Computed values

Calculations on Ta4NbW (C2/m) (-1.6% biaxial strain in the (010) plane) with PBEsol+DMFT yield a maximum long-time d-shell magnetic moment in the paramagnetic phase of 0.126 Bohr magnetons, a highest instantaneous on-site magnetic moment of the d electrons of 1.724 Bohr magnetons and a mass enhancement factor of 1.022.
Calculations on A15 V₃Ge (+2.4% shear deformation between [001] and [110]) with PBEsol+DMFT yield a maximum long-time d-shell magnetic moment in the paramagnetic phase of 0.321 Bohr magnetons, a highest instantaneous on-site magnetic moment of the d electrons of 1.889 Bohr magnetons and a mass enhancement factor of 1.328.
With PBEsol+DMFT, we obtain for W3VSi2C6 (P3m1) (at 5 GPa) a maximum long-time d-shell magnetic moment in the paramagnetic phase of 0.204 Bohr magnetons, a highest instantaneous on-site magnetic moment of the d electrons of 1.705 Bohr magnetons and a mass enhancement factor of 1.061.
With PBEsol+DMFT, we obtain for Mn₄Al₃Si (P4/mmm, #123) a maximum long-time d-shell magnetic moment in the paramagnetic phase of 2.039 Bohr magnetons and a highest instantaneous on-site magnetic moment of the d electrons of 2.613 Bohr magnetons.
Calculations on Rh2Cu3 (I4/mmm) with PBEsol+DMFT yield a maximum long-time d-shell magnetic moment in the paramagnetic phase of 0.264 Bohr magnetons, a highest instantaneous on-site magnetic moment of the d electrons of 1.230 Bohr magnetons and a mass enhancement factor of 1.306.
With PBEsol+DMFT, we obtain for NbSiP (P4/nmm, #129) (+4.5% shear deformation between [001] and [110]) a maximum long-time d-shell magnetic moment in the paramagnetic phase of 0.000 Bohr magnetons, a highest instantaneous on-site magnetic moment of the d electrons of 1.698 Bohr magnetons and a mass enhancement factor of 1.048.
Calculations on LiRh₂Al (Fm-3m, #225) with PBEsol+DMFT yield a maximum long-time d-shell magnetic moment in the paramagnetic phase of 0.048 Bohr magnetons, a highest instantaneous on-site magnetic moment of the d electrons of 1.110 Bohr magnetons and a mass enhancement factor of 1.120.
Calculations on Li₂CuNi₅ (I4/mmm, #139) with PBEsol+DMFT yield a maximum long-time d-shell magnetic moment in the paramagnetic phase of 0.282 Bohr magnetons, a highest instantaneous on-site magnetic moment of the d electrons of 1.004 Bohr magnetons and a mass enhancement factor of 2.165.
With PBEsol+DMFT, we obtain for ScCoIr2B2 (Cccm) a maximum long-time d-shell magnetic moment in the paramagnetic phase of 0.199 Bohr magnetons, a highest instantaneous on-site magnetic moment of the d electrons of 1.425 Bohr magnetons and a mass enhancement factor of 1.211.
With PBEsol+DMFT, we obtain for CrGa2S4 (P-3m1) a maximum long-time d-shell magnetic moment in the paramagnetic phase of 3.878 Bohr magnetons and a highest instantaneous on-site magnetic moment of the d electrons of 3.982 Bohr magnetons.
Calculations on NbMoCo₆ (P4/mmm, #123) with PBEsol+DMFT yield a maximum long-time d-shell magnetic moment in the paramagnetic phase of 0.549 Bohr magnetons, a highest instantaneous on-site magnetic moment of the d electrons of 1.762 Bohr magnetons and a mass enhancement factor of 1.702.
Calculations on RuAg₄ (R-3m, #166) (keeping the RuPt₄ lattice) with PBEsol+DMFT yield a maximum long-time d-shell magnetic moment in the paramagnetic phase of 0.519 Bohr magnetons, a highest instantaneous on-site magnetic moment of the d electrons of 1.644 Bohr magnetons and a mass enhancement factor of 1.406.
With PBEsol+DMFT, we obtain for Sr2CuO3 (Immm) a maximum long-time d-shell magnetic moment in the paramagnetic phase of 0.138 Bohr magnetons, a highest instantaneous on-site magnetic moment of the d electrons of 0.760 Bohr magnetons and a mass enhancement factor of 1.609.
With PBEsol+DMFT, we obtain for AuPd (I4₁/amd, #141) a maximum long-time d-shell magnetic moment in the paramagnetic phase of 0.030 Bohr magnetons, a highest instantaneous on-site magnetic moment of the d electrons of 0.644 Bohr magnetons and a mass enhancement factor of 1.054.
Calculations on TiAgAl (P6₃/mmc, #194) with PBEsol+DMFT yield a maximum long-time d-shell magnetic moment in the paramagnetic phase of 0.440 Bohr magnetons, a highest instantaneous on-site magnetic moment of the d electrons of 1.727 Bohr magnetons and a mass enhancement factor of 1.346.
With PBEsol+DMFT, we obtain for NbPt (Pmma, #51) (uniaxial strain ε = +0.8% along [001]) a maximum long-time d-shell magnetic moment in the paramagnetic phase of 0.179 Bohr magnetons, a highest instantaneous on-site magnetic moment of the d electrons of 1.744 Bohr magnetons and a mass enhancement factor of 1.126.